At the HSE06-D3(BJ)//r2SCAN+rVV10 with a CCSD(T) cluster correction level, the reaction SiH4(g) → SiH3* + H* (dissociative adsorption; SiH3 goes to the Ge atom and H to the Si atom) at two bonded surface atoms (bare Si and bare Ge) on otherwise H-covered Si(110) (1.25 nm² cell) (remark: r2SCAN+rVV10 missed its lab check on barriers) shows an activation energy with respect to the adsorbed reactant of 0.57 eV, a ΔE‡ measured from the infinitely separated reactants of 0.23 eV, a reverse barrier of 2.35 eV and an effective energy barrier (largest climb from any state to any later state on the path) of 0.57 eV.
At the ωB97M-V//r2SCAN+rVV10 level, the etch step (*Si)GeH2Cl → *SiCl + GeH2(g) (GeH2 leaving) on Si(111), with one H on each top Si atom (1.15 nm² cell) (remark: r2SCAN+rVV10 missed its lab check on barriers; the products lie above the transition state; the saddle covers only part of the step) shows an Ea of 1.75 eV and a maximum energy climb along the path through desorption, from any state to a later one of 1.76 eV.
According to ωB97M-V//r2SCAN+rVV10 with a CCSD(T) cluster correction, the reaction O-Ru(EtCp)* + H2O → O-Ru(OH)* + EtCpH (co-reactant's ligand exchange; following O-H* + Ru(EtCp)(dmpd) → O-Ru(EtCp)* + Hdmpd; the grafted Ru is bonded to one O and one OH of the surface; dmpd = 2,4-dimethylpentadienyl) on α-cristobalite SiO2(101) with 4.9 single silanols per nm² (1.63 nm² cell) (remark: r2SCAN+rVV10 missed its lab check on barriers; a lower path may exist; a spin crossing wasn't calculated) has an activation energy with respect to the adsorbed reactant of 1.48 eV, a ΔE‡ measured from the infinitely separated reactants of 0.64 eV and a reverse activation energy from an intermediate of 0.46 eV.